Computed values

r2SCAN gives ordered Hg₀.₂₅Cd₀.₇₅O [#31] a D(EF) with spin-orbit interaction of 0.003 per eV per atom.

r2SCAN gives intermetallic ZrIr [#63] a D(EF) with spin-orbit interaction of 0.34 per eV per atom and a spin-orbit-corrected cohesive energy E_coh of 6.95 eV per atom.